MnAg5Al in P4/mmm, No. 123 by HSE12 -> volume 18.5 Å3/atom
K3In2Br5 in I4/mmm, No. 139, under biaxial strain of -2.4% in the (100) plane by HSE06 -> theoretical smallest direct gap 2.225 eV
Fe2Co in P-3m1, No. 164, under biaxial strain of +2.4% in the (0001) plane by vdW-DF2 -> net spin moment 2.30 μ_B/atom
C6Al2Cl10N2S4 in P-1, No. 2, at 1 gigapascals by LDA -> directional harmonic mean hole mass ⟨1/m_h*⟩⁻¹ 2.442 mₑ
AuS2Cl in C222_1, No. 20, uniaxially strained by +1% along [100], zero transverse strain by PET-OMAD-S+D3(BJ) (machine-learned potential) (remark: doubtful: it relaxed to a cell whose proportions differ from the given one's by over 8%) -> energy difference ΔE with respect to the unstrained lattice 0.842 meV per atom, σ_uniaxial (tensile > 0) 1.203 GPa
gamma-MnS in P63mc, at 1 GPa by HSE06 (remark: not the ground state) -> highest spin magnetic moment among all atomic sites 4.509 μB; vs measured: MnS (wurtzite, P63mc) at ambient pressure: ordered moment = 5 μB (for Mn)
InGaAl5Sb7 in R3m by PET-OMat-S (machine-learned potential) -> heat of formation -0.13 eV/atom
double perovskite Ca3WO6 by r2SCAN -> m_e* 1.17 mₑ